Computed values

L12 Mn3Ge (Pm-3m); GGA-PBE; magnetic moment per atom: 0.37 μB/atom [experiment: Mn3Ge (D0_22, I4/mmm): saturation moment per atom 0.23 μB (298 K, composition Mn3.4Ge)]
Cs2OsO2Cl4 (C2/m); GGA-PBE; magnetic moment per atom: 0.00 μB/atom
BaF2 (P63/mmc); r²SCAN; magnetic moment per atom: 0.00 μB/atom
tetragonal Fe2 Si2 Zr1 (I4/mmm); GGA-PBE; magnetic moment per atom: 0.00 μB/atom